First-principles data

Q: What does PBEsol ΔSCF on r2SCAN geometries give for B on C's site next to Ge on Si's site in 4H-SiC in P63mc (4H polytype, charge -1, on the C site with 4 Si at 1.89 Å and the Si site with 4 C at 1.89 to 1.90 Å, atom: B with 3 Si at 1.90 Å and 1 Ge at 1.95 Å, part of the defect) (remark: such values missed their lab check, which had only other elements)?
A: The B 1s core-level binding energy shift relative to substitutional B on the Si site in charge state -1 is -3.50 eV.

Task: estimate the PBEsol ΔSCF on r2SCAN+rVV10 geometries result for a B atom (bonded to 3 H, and to O of the surface) of intact adsorbed BH3 on α-SiO2(0001) (quartz) with 9.7 geminal Si–OH groups per nm² (surface coverage 0.70 nm⁻²) (remark: not checked against measurements).
Answer: B 1s chemical shift referenced to the boron atom bonded to 3 H in the free BH3 molecule -3.35 eV